When PtSi(011) (Si termination, axes b < a < c) with a CH adlayer (lateral cell area: 1.58 nm²) is calculated with optB88-vdW//rev-vdW-DF2 (remark: not checked against measurements; the surface itself rearranges; the thin slab's top layer has slid), the mean formation energy per adsorbate (10.8 per nm², against CH4(g) and H2(g)) is 1.99 eV.